DFT results

interstitial O in the HfO2/Ge(001) interface region, 1.1 Å into the Ge from interface 1, the upper (001) face of Ge against HfO2, bonded to 2 Ge at charge +2, bonded to 1 Ge + 1 Hf at charge -2 by HSE06 hybrid DFT (remark: one site in one model; its rebonding leaves an atom further out short of a bond; its depth differs with its charge; this method missed its lab check) => isotropic Ge-73 hyperfine coupling of the atom with the most spin (charge state -1) -115.6 MHz